According to r2SCAN, As-site C at the 30° Ga-core Shockley partial in GaAs (F-43m, No. 216) (Burgers vector 1/6⟨112⟩, line along ⟨110⟩, glide plane (111), core structure: glide set, with its core atoms paired along the line, one defect per 16.0 Å of line) has a shortest bond length of C at the dislocation core in the +1 charge state of 1.96 Å, a net atomic charge of C at the dislocation core from Löwdin population analysis, charge state +1 of -0.77 e, a distance of the lowest-energy site from the dislocation core centre, charge state +1 of 3.1 Å and a percentage excess in Voronoi volume, in the pristine core, at its preferred site in charge state +1 of 0.1 %.